When O substituting for N (next to 3 Mo and 3 V) in VTiMo2N4 in P-3m1 (6.25% O) is calculated with DFT (r2SCAN), the density of states within about 0.4 eV of the Fermi level is 0.401 states/eV per atom.